Simulation summary

[GFN1-xTB (tight binding)] ordered GaP0.5As0.5 (space group Cmm2), ε_[100] = -3%, uniaxial: strain energy Es = 6.420 meV atom⁻¹, uniaxial stress (tension positive) = -3.024 GPa
[RPBE] CsScBr2Cl (space group P4/mmm), +0.75% biaxial strain in the (110) plane: atomic volume = 34.1 Å^3/atom